Q: What does r2SCAN+rVV10 give for K3CeTh2Se6 (space group C2/m)?
A: The Ce spin moment magnitude (with SOC) is 1.10 Bohr magnetons.

Task: estimate the r²SCAN result for CaPt6B3 (space group Cm).
Answer: first-neighbor distance r(Pt–B) 2.13 Å and first-neighbor distance r(Ca–B) 2.74 Å

Task: estimate the r²SCAN result for KY(BH4)4 (potassium yttrium borohydride) (space group Cmcm, orthorhombic).
Answer: mean Bader effective charge Q_B of K 0.89 e, mean Bader effective charge Q_B of Y 2.11 e, mean Bader effective charge Q_B of B 1.76 e and mean Bader effective charge Q_B of H -0.63 e

Q: What does r²SCAN give for the titanium bismuth nitride Ti2BiN (space group P63/mmc, hexagonal)?
A: The mean Bader effective charge Q_B of Ti is 1.39 e, the mean Bader effective charge Q_B of Bi is -0.83 e and the mean Bader effective charge Q_B of N is -1.95 e.